With r²SCAN+rVV10, we obtain for TaNbS in P4/nmm a volume per atom of 17.2 Å^3/atom. Calculations on Sr2CrGeO6 in P4/mmm with r²SCAN+U yield an enthalpy of formation of -2.58 eV/atom. Calculations on YThCo4B4 in P4/mmm with r2SCAN yield an enthalpy of formation of -0.50 eV/atom. Calculations on HfF4 (hafnium tetrafluoride) in I4/mmm with r²SCAN+rVV10 yield a compression modulus of 74 GPa. With r²SCAN+rVV10, we obtain for MnAl2Te4 in I-42m a mass per unit volume of 4.71 g/cm³, an E_compound − E_competing phases of 10 meV atom⁻¹ and an E_coh of 3.53 eV/atom. With r²SCAN+rVV10, we obtain for ThNI (thorium nitride iodide) in R-3m a volume per atom of 26.3 Å^3/atom. Calculations on CuMg(OH)4 in Pm with r²SCAN+D3 yield a mass per unit volume of 3.07 g/cm³ and an E_compound − E_competing phases of 77 meV atom⁻¹. Calculations on La3AgSnS7 in P63 with r²SCANh yield a calculated direct gap E_g^dir of 3.11 eV, a calculated electronic band gap E_g with SOC included of 2.98 eV, a mass per unit volume of 5.02 g/cm³ and an E_compound − E_competing phases of -22 meV atom⁻¹. When it is measured, the density is 5.158 g/cm³ (hexagonal, calculated from lattice parameters). With r2SCAN, we obtain for Ca6PtSn3 in Immm a calculated electronic band gap of 0.00 eV. With r2SCAN, we obtain for YbCoH3 in Pm-3m a calculated electronic band gap of 0.30 eV. With r²SCAN+rVV10, we obtain for RbVS2 in C2/c a compression modulus of 21 GPa. Calculations on CaRuRh2B2 in Cmmm with r2SCAN yield a magnetic moment per atom of 0.00 μB/atom. With PBEsol+DMFT at 600 K, we obtain for Ba2CoO3 in P-1 (double counting: following, kelvin: 600) a proportion of states on the magnetic ions at the poorer edge of the DMFT band gap, defined as 0 if the gap is absent or set by a broad band of 49 %. Calculations on CoCrVO7 in P-1 with r²SCAN+U yield a volume per atom of 12.5 Å^3/atom. With r2SCAN, we obtain for TiBeAs in P4/nmm a magnetic moment per atom of 0.00 μB/atom. Calculations on NaCaV2O6 in C2/m with r2SCAN (remark: the magnetic order is undecided) yield a magnetic moment per atom of 0.10 μB/atom.